First-principles data

NbSiC2 (P3m1, no. 156), N-on-C substitution (site 1 of 6), 5.56% N substitution by revPBE -> DOS within ~0.4 eV of EF 0.374 states/eV per atom
TaNbW2S8 (Cmm2, no. 35) by r2SCAN meta-GGA -> DOS within ~0.4 eV of EF 0.374 states/eV per atom
Si2GeSn (R3m, no. 160), neutral Sn vacancy, calculated in a cell of 52 atoms by DFT-LDA -> DOS within ~0.4 eV of EF 0.173 states/eV per atom
A15 Nb3Os (Pm-3n), neutral Os-on-Nb antisite, 32-atom cell by GGA-PBE -> DOS within ~0.4 eV of EF 0.695 states/eV per atom